First-principles data

According to rev-vdW-DF2, the reaction Ru(tmm)* + O* → Ru(CH2C(CH)CH2)* + OH* on Ru(10-15) (tmm: trimethylenemethane) has a C-H distance in the transition state (breaking bond) of 1.53 Å, a H-O distance in the transition state (forming bond) of 1.22 Å, a magnitude of the transition state's imaginary frequency (rigid slab) of 1490 cm-1, a net Bader charge on the adsorbate in the transition state of -1.09 e and a zero-point correction to the forward barrier of -0.14 eV.